Simulation summary

We ran DD-r2SCAN + one-dimensional multiphonon theory with HSE06 coupling on the O(N)–H(i) pair in β-Si3N4 (N sublattice position coordinated by 3 Si atoms, mean separation 1.73 Å, total spin magnetization 1 μB (charge state -1), 0 μB (charge state -2), metastable state of the -2 defect) (remark: one charge is never the lowest (negative U); a lower electronic state was found; the pair isn't bound at some charges; such values missed their lab check badly, and real capture can be far faster) and found that its direct nonradiative multiphonon electron capture cross section at T = 300 K, initial charge state -1 is 2.4e-19 cm².
We ran r2SCAN-D4/SMD//B3LYP-D4 on the aqueous cleavage of the Si-N bond of Si(NHSiH3)2(NH2)-NHSiH3 (a cluster model of silicon nitride) by the HO2⁻ anion with its O-O bond intact (1 M etchant, 3 more waters treated explicitly, associative channel) (remark: this method missed its lab check) and found that its relative Gibbs energy of the post-reaction complex (25 °C, separated reactants as zero) is -34.9 kJ mol⁻¹.
We ran PBEsol on the C(i)–Va(Al) pair in VAl3 (I4/mmm) (vacant Al 2b site, D0_22 (TiAl3-type) lattice) (remark: not checked against measurements) and found that its formation energy above that of the most favorable C site, at the Al-rich extreme where the formation energy of a native defect falls to zero is 1.32 eV, its formation energy above that of the most favorable C site, at the V-rich extreme where the formation energy of a native defect falls to zero is 0.57 eV and its defect formation energy relative to the lowest-energy C site, with chemical potentials halfway between their extremes is 0.94 eV.
When aluminum-doped o-HfO2 (Pbcn), dopant content 12.5% of cation sites, compensating oxygen-vacancy content 3.12% of oxygen sites (-2% biaxial strain relative to the polar phase's (001) plane, lowest-energy orientation for this phase, one Hf28Al4O62 SQS cell) is calculated with r2SCAN (remark: not checked against measurements), the shortest edge length of the pseudo-cubic unit cell is 4.883 Å, the median of the three pseudocubic lattice parameters is 5.172 Å and the longest edge of the pseudocubic cell is 5.658 Å.
We ran harmonic transition-state theory on RPBE//rev-vdW-DF2 on HCOOH* → HCOO* + H* on Mo(321) precovered with 10.8 F/nm² (surface cell area 1.11 nm²) and found that its log10(k_rev/s⁻¹) at 300 °C, per site at unit coverages is 4.5.
When a Cl atom (in CH3AlClO3; bonded to Al; accepting an H bond from O) of the adsorbed product of the step O-AlMeCl* + O3 → O-AlCl(OOOMe)* (earlier: AlMe2Cl monomer binds at O-H and loses Me as CH4) on hydroxylated α-Al2O3(0001) surface with 15.3 bridging OH groups per nm² (adsorbate coverage of 0.73 per nm²) is calculated with PBEsol ΔSCF on r2SCAN+rVV10 geometries (remark: its lab check passed, but had no case like this; the product may have lower forms), the BE(Cl 2p3/2) relative to E_vac of the surface prior to adsorption (single-line experimental calibration) is 202.51 eV.
When one Br atom on free-standing monolayer 1H-WS2 with two S vacancies, one in each face and as close as they can be (at the TS for diffusion through the layer) is calculated with r2SCAN+rVV10 (remark: bonds of the sheet break open; new bonds form within the sheet; an electronic state is unsure), the total m_spin is 1 Bohr magnetons.
When substitutional N on an O site with added H near the amorphous Al2O3/amorphous InGaZnO4 interface (2.5 Å deep in a-InGaZnO4, measured from interface 1) is calculated with HISS (remark: one site in one model; shallow levels aren't counted; the passivant doesn't stay bonded at the defect; includes a wider rearrangement of the stack; a more oxidized form may be more stable), the equilibrium charge state for EF = E_VBM of a-InGaZnO4 is 6 e.